Simulation summary

BeCd3S2Se2 (R3m), +0.5% biaxial strain in the (10-10) plane | DFT-PBEsol | lowest ω_opt(Γ) (< 0 if imaginary): 29.32 cm^-1
CaPtAsN (P4/nmm) | DFT-PBEsol | lowest ω_opt(Γ) (< 0 if imaginary): -60.28 cm^-1
MgCuZnCdSe4 (I-4) | PET-OMAD-S (machine-learned potential) | lowest ω_opt(Γ) (< 0 if imaginary): 62.04 cm^-1
strontium telluride (SrTe) (P63/mmc), 6 GPa | PET-MAD-S 1.6 (machine-learned potential) | lowest ω_opt(Γ) (< 0 if imaginary): 99.62 cm^-1